At the r2SCAN meta-GGA level, Al3InAs4 (Fmmm) shows a density of electronic states g(E) within roughly 0.4 eV on either side of the Fermi level of 0.382 states/eV per atom.
According to HSEsol, Ca2SnSe4 (Cmmm) has an optical absorption threshold at 10 per micron of 2.608 eV, a R(589 nm) of 21.24 %, a refractive index n (λ = 589 nm) of 2.694, an optical extinction coefficient at a wavelength of 589 nm of 0.193, a refractive index n (λ = 193 nm) of 2.393 and an optical extinction coefficient at a wavelength of 193 nm of 2.041.
According to r2SCAN meta-GGA, Al2NiRu4W (R-3m) (+2.4% (10-10) biaxial strain) has a cell volume per atom of 13.9 Å3/atom.
At the PET-OMAD-S (machine-learned potential) level, In2BAl5N8 (Cm) (remark: without LO-TO splitting) shows a highest phonon wavenumber at q = 0 (without LO–TO splitting) of 859 1/cm.
At the r2SCAN meta-GGA level, W2ZrHfC2N2 (C2/m) (at the lattice parameters of HfZrTi2C2N2) shows a nearest-neighbor distance averaged over all atoms of 2.130 Å and a mean bond length between the W site and its 6 nearest neighbours of 2.191 Å.
At the r2SCANh level, LiLuO2 (I41/amd) shows a theoretical band gap of 5.56 eV.
At the HSE06 hybrid DFT level, Zn7CdS6Se2 (P3m1) shows a theoretical smallest valence-to-conduction band gap at the same k-point of 2.507 eV.
According to r2SCAN meta-GGA, Zn3Ti5 (Cmmm) has a density ρ of 5.753 g cm⁻³, a nearest-neighbor distance averaged over all atoms of 2.784 Å, a unit-cell parameter a of 7.717 Å, a b-axis lattice constant of 8.063 Å, a unit-cell parameter c of 4.040 Å and a mean bond length between the Zn site and its 12 nearest neighbours of 2.814 Å.
According to HSE06+D3, C26H8F4N4S2 (P2_1/c) (at p = 1.5 GPa) has a theoretical smallest valence-to-conduction band gap at the same k-point of 0.791 eV and a mh* (harmonic average over directions) of 2.657 m0.
At the r2SCAN+D3(BJ) level, C20H16Br2 (P-1) (at p = 1.5 GPa) shows a theoretical smallest valence-to-conduction band gap at the same k-point of 3.299 eV.
According to BEEF-vdW, GaPbAg2La4 (R-3m) has a density of electronic states g(E) within roughly 0.2 eV on either side of the Fermi level of 1.044 states/eV per atom.
According to OFR2, Tl2BaPtO4 (I-4m2) (remark: doubtful: a missing or small moment may come from starting with too little spin, or none) has a density of electronic states g(E) within roughly 0.2 eV on either side of the Fermi level of 1.187 states/eV per atom.
According to PET-OMat-S (machine-learned potential), CoRu5W2 (Amm2) has an E_f of -0.06 eV/atom.
At the HSE06+D3(BJ) level, C2H9N4Te4P (Cc) (at p = 2.5 GPa) shows a theoretical smallest valence-to-conduction band gap at the same k-point of 1.846 eV and a mh* (harmonic average over directions) of 0.807 m0.
According to SevenNet-l3i5 (machine-learned potential), La2Cs2TeSe3 (P3m1) has a wavenumber of the lowest-lying optical phonon at the Brillouin zone centre (negative if imaginary) of 24.25 1/cm.
According to DFT (PBEsol), ZrCe2O6 (P-3m1) has a theoretical band gap of 1.84 eV.